DFT results

DFT-r2SCAN predicts that Ca2GaGe (space group P2_1/m) has an avg. Bader charge (Ca) of 1.36 e, an avg. Bader charge (Ga) of -1.11 e and an avg. Bader charge (Ge) of -1.60 e.

DFT-r2SCAN gives V2Ru (space group Cmcm) an avg. Bader charge (V) of 0.66 e and an avg. Bader charge (Ru) of -1.31 e.

DFT-r2SCAN gives Y3In4 (space group R-3) an avg. Bader charge (Y) of 1.46 e and an avg. Bader charge (In) of -1.09 e.

DFT-r2SCAN gives Zr3Pd2Zn9 (space group Immm) an avg. Bader charge (Zr) of 1.52 e, an avg. Bader charge (Pd) of -0.90 e and an avg. Bader charge (Zn) of -0.31 e.